Calculations on rhombohedral Al4C3 (#166) (biaxially strained by +1% in the (10-10) plane) with DFT-r2SCAN yield a strain perpendicular to the (10-10) plane of -0.488 %.